Calculations on ordered PbS<sub>0.5</sub>Se<sub>0.5</sub> in P-4m2, tetragonal with r²SCAN (remark: without LO-TO splitting) yield an ω<sub>max</sub>(Γ) of 216 cm-1.
Calculations on Mg2NbAg3 in P4/mmm with HSE06 (remark: without LO-TO splitting) yield an ω<sub>max</sub>(Γ) of 223 cm-1.
Calculations on In<sub>4</sub>NAs<sub>2</sub>Sb in R3m, rhombohedral with PBEsol (remark: without LO-TO splitting) yield an ω<sub>max</sub>(Γ) of 496 cm-1.
Calculations on BaCaAg2As2 in P-3m1 (+2% biaxial strain in the (11-20) plane) with PET-MAD-S 1.6 (machine-learned potential) (remark: without LO-TO splitting) yield an ω<sub>max</sub>(Γ) of 189 cm-1.
Calculations on ordered Sn<sub>0.5</sub>Ge<sub>0.5</sub> in P3m1, trigonal with r²SCAN (remark: without LO-TO splitting) yield an ω<sub>max</sub>(Γ) of 238 cm-1.
With HSE06, we obtain for Ti<sub>6</sub>PdPt in Pm-3, cubic ((110)-plane biaxial strain: +0.75%) (remark: without LO-TO splitting) an ω<sub>max</sub>(Γ) of 299 cm-1.
With PET-OMAD-S (machine-learned potential), we obtain for Mg<sub>2</sub>SnSiN<sub>4</sub> in I-4, tetragonal (remark: without LO-TO splitting) an ω<sub>max</sub>(Γ) of 754 cm-1.
Calculations on Bi<sub>4</sub>As<sub>2</sub>Se<sub>3</sub>O in Cm, monoclinic with PBEsol (remark: without LO-TO splitting) yield an ω<sub>max</sub>(Γ) of 487 cm-1.
Calculations on BaCu<sub>2</sub>GeS<sub>3</sub>Se in P1, triclinic with r²SCAN (remark: without LO-TO splitting) yield an ω<sub>max</sub>(Γ) of 383 cm-1.
With r²SCAN, we obtain for Zn3Cu in I4/mmm (remark: without LO-TO splitting) an ω<sub>max</sub>(Γ) of 212 cm-1.
With HSE06, we obtain for TaRhPt in P6<sub>3</sub>/mmc, hexagonal (remark: without LO-TO splitting) an ω<sub>max</sub>(Γ) of 195 cm-1.
Calculations on Cd<sub>2</sub>Zn<sub>2</sub>S<sub>3</sub>Te in P3m1, trigonal with r²SCAN (remark: without LO-TO splitting) yield an ω<sub>max</sub>(Γ) of 323 cm-1.
Calculations on Nb<sub>6</sub>Cu<sub>3</sub>Ag in Amm2, orthorhombic ((010)-plane biaxial strain: -2.25%) with PBEsol (remark: without LO-TO splitting) yield an ω<sub>max</sub>(Γ) of 266 cm-1.
Calculations on Sc<sub>2</sub>AlGaW<sub>2</sub>O<sub>12</sub> in P-3, trigonal with PBEsol (remark: without LO-TO splitting) yield an ω<sub>max</sub>(Γ) of 809 cm-1.
Calculations on SrCaAuAs in F-43m, cubic with HSE06 (remark: without LO-TO splitting) yield an ω<sub>max</sub>(Γ) of 158 cm-1.
Calculations on Cu2InScO4 in C2/m with PBEsol (remark: without LO-TO splitting) yield an ω<sub>max</sub>(Γ) of 675 cm-1.